DFT results

1. Sr₃AlHO₄ in I4/mcm, (112) surface plane, terminated by a half-occupied layer of Sr₄O₂ over 2 O: r²SCAN outward displacement of the outermost O atoms relative to the slab centre -0.22 angstrom
2. thorium nitride iodide in P4/nmm, I self-interstitial, in the growth limit that most favours this defect: r²SCAN+rVV10 with HSE06 band edges charge-state +1 formation energy (EF at the VB maximum) 2.18 eV, charge-state 0 formation energy (EF at the VB maximum) 3.94 eV, charge-state -1 formation energy (EF at the VB maximum) 6.06 eV